Simulation summary

r2SCAN ΔSCF on r2SCAN+rVV10 geometries predicts that an N atom (bonded to 2 H and N, and to Rh of the surface; one of 2 alike) of intact adsorbed N2H4 on bare Rh(111) surface (1.01 nm⁻² coverage) (remark: not checked against measurements) has a N 1s CLS (reference: N bonded to 2 H and N in N2H4 gas, adsorbate-free surface WF added) of 0.34 eV, a N 1s core-level shift in the initial-state approximation (referenced to N bonded to 2 H and N in gas-phase N2H4, with the pre-adsorption work function added) of 4.11 eV and a core-hole relaxation part of the work-function-corrected ΔE_B(N 1s) w.r.t. N attached to 2 H and N in gas-phase N2H4 (adsorbate-free surface's φ added) of -3.77 eV.
PBEsol ΔSCF on r2SCAN+rVV10 geometries predicts that an N atom (in C12H31MoN4; bonded to H, C and Mo; accepting an H bond from O) of the adsorbed product of the step O-H* + Mo(NtBu)2(NMe2)2 → O-Mo(NtBu)(NHtBu)(NMe2)2* on (101)-oriented α-cristobalite SiO2 with a single-silanol surface concentration of 4.9 × 10¹⁴ cm⁻² (0.61 nm⁻² coverage) (remark: not checked against measurements; the product may have lower forms) has a core-level N 1s binding-energy shift (relative to N bonded to C and Mo in gaseous Mo(NtBu)2(NMe2)2) of 0.83 eV.
HSE06 ΔSCF on r2SCAN geometries gives the vacancy–carbon complex (VAl–CN) in AlN (charge -2, atom: N with 3 Al at 1.80 to 1.82 Å, 2.1 Å from the defect) (remark: such values missed their lab check) a binding-energy shift of the N 1s photoemission peak from its position in the defect-free material of -2.61 eV.
r2SCAN ΔSCF predicts that a silicon antisite on the nitrogen site (SiN) in beta-Si3N4 (P63/m, hexagonal) (charge -1, on the N site with 3 Si at 1.73 to 1.74 Å, atom: N with 3 Si at 1.69 to 1.77 Å, 2.8 Å from the defect) (remark: such values missed their lab check) has a N 1s core-level shift relative to the same site in the perfect crystal of -1.10 eV, a N 1s core-level binding energy shift relative to the average over N sites in the perfect crystal of -1.00 eV, a N 1s initial-state CLS vs. the equivalent site in defect-free bulk of -0.90 eV and a final-state contribution to the N 1s core-level shift relative to the same site in the perfect crystal of -0.20 eV.
HSE06 ΔSCF on r2SCAN+rVV10 geometries gives an N atom (in NH4, which has no bond to the surface; bonded to 4 H; donating 3 H bonds to O) of reacted NH3 (turned into NH4 (with H from the slab, with no bond to the surface)) on hydroxylated anatase TiO2(001) at a terminal OH coverage of 4.7 nm⁻² (0.78 nm⁻² coverage) (remark: not checked against measurements; the real surface's full reconstruction is left out; other products may be lower) a N 1s binding energy shift relative to N bonded to 3 H in gas-phase NH3 of 2.04 eV.
r2SCAN ΔSCF on HSE06 geometries gives an N atom (bonded to 3 Si at 1.73 to 1.86 Å; 3.0 Å from the defect's centre; 3.9 Å into the amorphous Si3N4 from the interface at the N face (000-1) of Al0.25Ga0.75N) at an N vacancy (charge +3; 1.8 Å into the amorphous Si3N4 from the interface at the N face (000-1) of Al0.25Ga0.75N) in a stack of Si3N4/Al0.25Ga0.75N system (polar Al0.25Ga0.75N orientations) (remark: atoms' shifts narrowly missed their lab check; one small model of the interface; includes this model's interface dipole) a N 1s binding energy shift referenced to the average in the interior of defect-free Al0.25Ga0.75N of 1.56 eV.
PBEsol ΔSCF on r2SCAN geometries predicts that N on O's site next to a vacancy of O in MgO (Fm-3m) (charge +1, atom: N with 6 Mg at 2.03 to 2.14 Å, part of the defect) (remark: such values missed their lab check) has a N 1s core-level binding energy shift relative to substitutional N on the O site in charge state -1 of 1.14 eV.
PBEsol ΔSCF on r2SCAN+rVV10 geometries gives an N atom (bonded to H, C and N; donating an H bond to O) of intact adsorbed 1,2,4-triazole on hydroxylated monoclinic HfO2(-111) surface (2.3 terminal OH/nm², 2.3 bridging OH/nm²) (0.76 nm⁻² coverage) (remark: not checked against measurements) a core-level N 1s binding-energy shift (relative to N bonded to H, C and N in gaseous triazole) of -1.18 eV.
r2SCAN ΔSCF on r2SCAN+rVV10 geometries predicts that an N atom (in N2; bonded to N, and to Cu of the surface) of reacted N2O (split into N2 (on Cu) and O (on Cu)) on bare Cu(111) surface (1.14 nm⁻² coverage) (remark: not checked against measurements; other products may be lower) has a core-level N 1s binding-energy shift (relative to N bonded to N and O in gaseous N2O, after adding the adsorbate-free surface's work function) of -7.07 eV, an initial-state part of the N 1s shift (relative to N bonded to N and O in gaseous N2O, after adding the adsorbate-free surface's work function) of -2.34 eV and a final-state (screening) part of the N 1s shift (relative to N bonded to N and O in gaseous N2O, after adding the adsorbate-free surface's work function) of -4.73 eV.
PBEsol ΔSCF on r2SCAN+rVV10 geometries predicts that a surface N atom (bonded to 2 H and Ga; accepting 2 H bonds from N, donating 2 H bonds to N; level with the surface's top heavy atom; one of 9 alike) of NH2-terminated GaN(0001) with NH3 replacing NH2 on one in four of the top Ga atoms (remark: its lab check passed, but had no case like this; the slab has an unscreened polarization field; the slab's own field lowers the top's lines by roughly 0.2 eV against the substrate's) has a N 1s core-level shift with respect to the substrate line of 0.76 eV.
HSE06 ΔSCF predicts that an N atom (bonded to 1 H at 1.01 Å and 2 Si at 1.69 to 1.76 Å; 1.1 Å into the amorphous Si3N4 from the interface) in a stack of Si3N4/Si(111) stack (remark: atoms' shifts narrowly missed their lab check; one small model of the interface) has a N 1s XPS peak shift towards higher binding energy from the average position inside the amorphous Si3N4 of 0.16 eV.
RPBE ΔSCF on r2SCAN+rVV10 geometries predicts that an N atom (bonded to 2 C and Hf, and to Al of the surface; one of 2 alike) of intact adsorbed Hf(NMe2)4 on bare Al(111) (coverage 0.91 per nm²) (remark: not checked against measurements) has a N 1s core-level shift relative to N bonded to 2 C and Hf in gas-phase Hf(NMe2)4 (adsorbate-free surface's work function added) of -0.20 eV.